Simulation summary

one-shot HSE06 on r²SCAN+rVV10 orbitals and geometries run on free-standing (112)-oriented anatase TiO2 film (I41/amd, 6 cation layers thick), Cl substituted for O at 2 Cl per O, 1 O replaced per 29 Å² on each face (remark: not checked against measurements; these methods wrongly put other TiO2 phases below rutile) finished: energy relative to the bulk rutile (P42/mnm) phase and free HCl and H2O at 0 K = 71.5 meV per cation, energy of the parent bulk crystal relative to bulk rutile (P42/mnm) = -90.5 meV per cation